[r2SCAN] CaAg10Al2 (space group Fmmm): G = 27 GPa, Young's modulus = 75 GPa
[r2SCAN] LaPd2In2 (space group P21/m): atomic volume = 23.0 Å³/atom
[the study of a defect (r²SCAN, along one configuration coordinate)] Y3ScO6 (space group Ia-3), Mg_{Sc} center: defect emission linewidth (FWHM) at room temperature = 0.69 eV, Huang-Rhys factor of the defect = 22.7
[HSE06] ZnGeTeO6 (space group P42nm): theoretical smallest direct gap = 2.72 eV
[r²SCAN+rVV10] I-Cu2WSe4(001) slab: ionization potential (IP) = 5.43 eV
[r2SCAN] La4Zn3Bi8(102) slab (space group I-42m): Ead (intact H2, r2SCAN) = -0.15 eV
[RPBE] Hf2ZnN(010) slab (space group Cmcm): O adsorption energy (RPBE) = -1.63 eV
[r2SCAN] DyCd3 (space group Cmcm): average energy of a set of vacancies = 1.14 eV